[HSE06] Hf2YbBaO6 in Pmc21, no. 26: heat of formation = -3.40 eV atom⁻¹
[r2SCAN+rVV10] AuOCl in R-3, no. 148: modulus of rigidity = 20 GPa, E-modulus = 53 GPa
[r2SCAN+rVV10] ThCs2Se3 in Cmcm, no. 63: ρ = 4.82 g cm⁻³, atomization energy per atom = 4.40 eV atom⁻¹
[HSE06] BaAgF4 in I4/mcm, no. 140: calculated minimum direct band gap = 3.17 eV
[r2SCAN] LuCr2Ga4 in I4/mmm: V/N = 16.3 A^3/atom
[r2SCAN+rVV10] Y2Ca2S5 in Amm2, no. 38 (remark: the crystal is unstable): energy change ΔE on losing sulfur as a solid = 1.59 eV per S atom
[r2SCAN] RhFeSr2O6 in P4/mmm, no. 123: magnetization M = 0.57 μB/atom
[r2SCAN+rVV10] ThUTe in P4mm: ρ = 12.39 g cm⁻³, decomposition energy (negative if stable) = 317 meV per atom, atomization energy per atom = 5.49 eV atom⁻¹, total density of states (TDOS) at E_F = 1.11 per eV per atom